Simulation summary

## Fe2Ir3 (R-3m), (0001)-oriented surface
r2SCAN results
r2SCAN energy change on adsorption of H2O without dissociation: -0.27 eV

## Nb2WMo2 (Cmcm), (010)-oriented surface
r2SCAN results
r2SCAN energy change on adsorption of H2O without dissociation: -0.65 eV

## Hf2Ti3Ge4 (P21/c), (100)-oriented surface
r2SCAN results
r2SCAN energy change on adsorption of H2O without dissociation: -1.19 eV

## TiIrGe (Pnma), (100) surface
r2SCAN results
r2SCAN energy change on adsorption of H2O without dissociation: -1.09 eV